Calculated properties

| crystal | system | method | remark | infrared intensity per cell for polarization perpendicular to the surface [km/mol] |
|---|---|---|---|---|
| α-cristobalite SiO2(101) with 4.9 single silanols per nm² | band of the antisymmetric C-H stretch of CH3 bonded to C (2 modes per cell) at the reacting site before the step O-Ru(EtCp)* + N2H4 → O-Ru(NHNH2)* + EtCpH (earlier: Ru(EtCp)(dmpd) binds at O-H and loses dmpd as Hdmpd; dmpd = 2,4-dimethylpentadienyl), 1.6 nm² cell | rev-vdW-DF2 | not checked against measurements | 15 |